Calculated properties

r²SCAN+rVV10 predicts that La2Rh3Ga (space group R-3m) has an energy of formation of -0.9 eV per atom.
r2SCAN predicts that hexagonal TmMgPt (space group No. 189) has an energy of formation of -1.0 eV per atom.
r2SCAN gives tetragonal DyCoGa4Si (space group No. 123) an energy of formation of -0.4 eV per atom.
r²SCAN+D4 predicts that HgTe (space group P3221) has an energy of formation of -0.2 eV per atom. When HgTe (F-43m) is measured, the formation enthalpy is -33.9 kJ/mol (298 K).
r2SCAN gives PbThF6 (space group P-6m2) an energy of formation of -3.7 eV per atom.
r2SCAN gives Ca3H2CO4 (space group C2) an energy of formation of -2.1 eV per atom.
r2SCAN gives tetragonal Fe2AlSi3 (space group No. 129) an energy of formation of -0.2 eV per atom.
PBEsol predicts that YRu2P2 (space group I4/mmm) has an energy of formation of -1.1 eV per atom.